First-principles data

Crystal & Space group & Theory & Result \\
\hline
samarium chromate(V) & I4122, tetragonal & r2SCAN+U & zz component of the Cr electric-field-gradient tensor in its principal axis system 10.0 ×10²¹ V/m²; electric field gradient asymmetry η at the chromium nucleus 0.01; absolute value of eQV_zz/h at the chromium nucleus 36.3 MHz; maximum chromium nuclear quadrupole resonance (NQR) frequency 18.1 MHz; zz component of the O electric-field-gradient tensor in its principal axis system -4.38 ×10²¹ V/m²; electric field gradient asymmetry η at the oxygen nucleus 0.93 \\
CaLaRh4Ge4 & P4/mmm & r²SCAN & avg. Bader vol. (Ca) 13.5 Å³; avg. Bader vol. (La) 21.1 Å³; avg. Bader vol. (Rh) 19.2 Å³; avg. Bader vol. (Ge) 17.8 Å³ \\
Ti2Mn2Ir2GaGe & P-4m2 & r²SCAN & Re(ε) at 633 nm 11; imaginary relative permittivity (2nk) at 633 nm 19 \\
ScZr2Rh & I4/mmm, tetragonal & r²SCAN & Sc 3d electron count per atom (filled states) 1.7; Sc 3d-band center vs. EF (occupied states) -1.80 eV; Zr 4d electron count per atom (filled states) 3.1; Zr 4d-band center vs. EF (occupied states) -1.44 eV; Rh 4d electron count per atom (filled states) 8.4; Rh 4d-band center vs. EF (occupied states) -2.94 eV \\